Computed values

We ran r2SCAN+rVV10 on WCrSi$_{4}$ [No. 12] and found that its electronic density of states near the Fermi level (within about 0.4 eV) is 0.119 states/eV per atom. When the alpha-cristobalite silicon dioxide(001) surface [No. 92] (5.3 Å thick film) is calculated with LDA (remark: doubtful: it includes the strain energy of another functional's geometry), the E$_{surf}$ is 2.16 J/m². Measurements on SiO2 (amorphous) find a mean surface energy of 0.259 J/m² (296 K, heat of solution).